| crystal | system | theory | remark | thermodynamic transition level ε(-1/-2) relative to the valence band maximum of amorphous Al₂O₃ [eV] |
|---|---|---|---|---|
| V_O near the a-Al₂O₃/a-SiO₂ interface | 4.4 Å into the amorphous Al2O3 from interface 1, at a site bonded to 3 Al | TASK | one site in one model; a metastable level in HSE06; the same calculation in HSE06 missed its lab check | 4.82 |